Crystal & Space group & Case & Functional & Remark & Result \\
\hline
reaction Ir(acac)3* → Ir(CH3C(O)CHC(CH2)O)(acac)2* + H* on Si-terminated IrSi(011) (axes b < a < c) & - & acac: acetylacetonate & optB88-vdW//rev-vdW-DF2 & this method puts whole depositions too far uphill & reaction energy (each species adsorbed separately) -1.27 eV \\
Mo₅Ge₃C & #193 & crystal structure from r2SCAN & LAK + Boltzmann transport with a constant relaxation time & the same calculation in r2SCAN missed its lab check on Hall coefficients for a constant mean free path; so anisotropic that a polycrystal's value can lie far from the mean & ordinary weak-field Hall coefficient at 295 K (negative if electron-like) (field along a) 0.471 ×10⁻¹⁰ m³/C; ordinary weak-field Hall coefficient at 295 K (negative if electron-like) (field along c) -3.80 ×10⁻¹⁰ m³/C; ordinary weak-field Hall coefficient at 295 K (negative if electron-like) (averaged over directions) -0.952 ×10⁻¹⁰ m³/C \\
Si-Ge oxidation reaction of Si(GeH₃)₂F-GeH₃ (a molecular model of SiGe) with aqueous peroxyacetic acid & - & stepwise oxidation mechanism, 3 additional explicit waters, etchant concentration 1 mol/L & ωB97M-V/C-PCM//B3LYP-D4 & this method missed its lab check; the change with temperature is unreliable; ωB97M-V's barriers for Ge and SiGe are far above those from measured etch rates & log10 of the Eyring rate per bond in s⁻¹ (80 °C, 1 mol/L of etchant) -2.3 \\
single adsorbed tungsten atom on (0001)-oriented ruthenium strained 1.5% in biaxial tension & - & - & transition-state theory on r2SCAN+rVV10 & not checked against measurements & rate per path of hopping in the easiest direction (25 °C) 51 s⁻¹; rate per path of hopping in the easiest direction (100 °C) 7100 s⁻¹; rate per path of hopping in the easiest direction (250 °C) 2e+06 s⁻¹; rate per path of hopping in the easiest direction (400 °C) 4.4e+07 s⁻¹ \\
elementary reaction SiH₃Cl* → SiH₃* + Cl* on Si-terminated MoSi₂(112) (tetragonal phase) at a preadsorbed Si coverage of 16.9 nm⁻² & - & surface cell area 1.24 nm² & optB88-vdW//rev-vdW-DF2 & the same calculation in rev-vdW-DF2 missed its lab check on clean surfaces' barriers; the surface itself rearranges; the layer rearranges into a lower form than its reference; the layer has a lower arrangement that the search missed; counts from the reactant's rearranged layer & activation barrier from the adsorbed reactant 0.69 eV; reverse activation barrier from the separately adsorbed products 2.04 eV \\
amorphous phase of In-Ga-Zn-O with 3:1:2 cation stoichiometry & - & O atom (bonded to 3 In; 3.05 Å from the defect) at interstitial H (charge -1; as a hydroxyl; nearest metals Zn at 2.4 Å, Zn at 2.4 Å, Zn at 2.6 Å, In at 2.6 Å and In at 2.7 Å) & r²SCAN & such values missed their lab check; a learned potential made the glass; it may ionize in a larger cell; metals trap two of the electrons, and in HSE06 such forms are almost never as stable as charge +1 & quadrupole coupling C_Q of ¹⁷O 6.02 MHz; field-gradient asymmetry η 0.61 \\
β-Si₃N₄ & - & Bi_{Si}, M_tot = 1 μ_B at q = -2, M_tot = 0 μ_B at q = -3 & r²SCAN & it has rearranged away from the named sites; one vibration describes it poorly; such barriers missed their lab check, and real ones can be far lower & classical capture barrier from the configuration-coordinate curves (electron capture at charge -2) 0.11 eV; Marcus capture barrier (electron capture at charge -2) 0.11 eV \\
the aqueous conversion of [InCl3(H2O)3] (distorted octahedral, singlet) to [InCl3(H2O)] (tetrahedral, singlet) & - & balanced by liquid water & ωB97M-V/SMD//B3LYP-D4 with no outer waters & not checked against measurements & standard Gibbs energy change at 25 °C 13.6 kJ/mol \\
amorphous form of InGaZnO₄ & - & O atom (bonded to 2 In and 2 Zn; 2.60 Å from the defect) at an O vacancy holding one H (charge -1; as H on metal; the missing O was bonded to 3 In and 1 Zn; nearest metals Zn at 1.6 Å, In at 2.0 Å, In at 2.3 Å, In at 2.5 Å and Ga at 3.6 Å) & r²SCAN & not checked against measurements; a learned potential made the glass; metals trap two of the electrons, and in HSE06 such forms are almost never as stable as charge +1; without the cell's charged background, about 0.2 eV higher per unit of positive charge; with the core hole its sign may differ & initial-state O 1s binding-energy shift (relative to its element's mean in the defect-free film) 0.22 eV; initial-state O 1s binding-energy shift (relative to the same atom without the defect) -0.14 eV \\
monoclinic HfO₂ & #14 & As_{Hf}, BTE-RTA, T = 300 K, q = -1, n_def = 1e20 cm⁻³, carrier-phonon scattering not included & PBEsol (partly with r2SCAN force constants) + T-matrix and Boltzmann transport & the same calculation in r2SCAN missed its lab check on dopants that give free carriers; the defect's scattering is probably a little low; the host's anharmonic force constants fit less well than usual & phonon frequency (below which 50% of the heat is carried) 2.2 THz; phonon mean free path (below which 50% of the heat is carried) 42 nm \\
O loss from VO(NH₂)₃⁺ to give V(NH₂)₃⁺ in the gas phase & - & - & ωB97M-V//ωB97X-D3(BJ) & not checked against measurements; unsure, as CCSD(T) disagrees & dissociation energy at 0 K 4.42 eV \\
gas-phase dissociation PH2(iPr) → PH(iPr) + H & - & - & PBE0-D3(BJ)//ωB97X-D3(BJ) & not checked against measurements & bond dissociation energy at 0 K 3.30 eV \\